amorphous Al₂O₃ with 7.2 OH per 100 Å² of surface, MoO2Cl2 adsorbed on a full inhibitor layer of isopropanol (bound by iPrOH + OH* → C3H7O* + H2O; 3.6 per nm²), 1.11 nm² surface unit cell by transition-state theory on optB88-vdW//r²SCAN+rVV10 (remark: not checked against measurements; one patch of a glass that a learned potential made; the slab has a lower form; with estimated vibrations) => lg(k_des/s⁻¹), molecular desorption, T = 250 °C 13.0
surface dissociation step Ti(NH)I₂* + * → Ti(NH)I* + I* on N/Ti-terminated TiN(100) by rev-vdW-DF2 (remark: this method missed its lab check; no saddle was found on the path) => activation energy along the proposed path, from the adsorbed reactant 0.88 eV
m-HfO₂(-111) fluorinated to 18.3 F atoms/nm², one impact of a neutral 15 eV Ar atom, incident along the normal, on a line that passes 1.14 Å from F 1.0 Å above the top and 1.30 Å from Hf 0.5 Å below the top, slab at 0 K, at the moment of the greatest force on the projectile by r2SCAN (remark: not checked against measurements; one trajectory, not a mean) => potential energy with respect to the substrate at rest and the projectile at infinite separation 3.84 eV
the gas-phase dissociative ionization e⁻ + C2F3Cl → C2F3⁺ + Cl + 2 e⁻, parent molecule: chlorotrifluoroethylene by ωB97M-V//ωB97X-D3(BJ) (remark: a ground state's spin is unsure) => thermochemical onset at 0 K 14.10 eV